Computed values

compound & space group & system & theory & remark & work function [eV] & observed \\
\hline
(010) monoclinic Ag$_{5}$BiTe$_{6}$ surface & C2/m & 12.4 Å thick film & PBEsol & - & 4.78 & - \\
IrRhZnSn & - & (110) film, about 9 Å thick & v2-sregTM & - & 4.88 & - \\
(0001) rhombohedral La$_{2}$Pd$_{6}$P surface & R$\bar{3}$m & 5.7 Å thick film & r²SCAN & - & 4.31 & - \\
(110) cubic AgAuPdSn surface & F$\bar{4}$3m & 13.8 Å thick film & HISS & doubtful & 4.58 & - \\
(10$\bar{1}$0) hexagonal CaLa$_{2}$Ag$_{6}$ surface & P6/mmm & 14.3 Å thick film & PBEsol & - & 3.51 & - \\
(110) tetragonal CaLaYAg surface & P4mm & 5.1 Å thick film & PBEsol & - & 2.88 & - \\
(311) L12 ytterbium trialuminide surface & - & 7.6 Å thick film & r²SCAN & - & 3.48 & - \\
Ca3Cu2O4Br2 & I4/mmm & sheet, 1 layer & MGGAC & - & 5.81 & - \\
Ti$_{2}$VMo$_{2}$ & - & (0001)-cut slab, approximately 14 Å thick, indexed in the ordered unit cell, with Sc on the outermost Ti sites & PBEsol & - & 2.92 & - \\
PtVMoSe$_{6}$ & - & two-dimensional crystal & MS-PBEl & - & 5.34 & - \\
(100) tetragonal TaGeSb surface & P4/nmm & 9.3 Å thick film & HSE06 & - & 4.48 & - \\
rock-salt GaN & Fm-3m & (110) surface, 4.5 Å film & EV93 & doubtful & 4.17 & GaN (P63mc): work function = 4.1 eV \\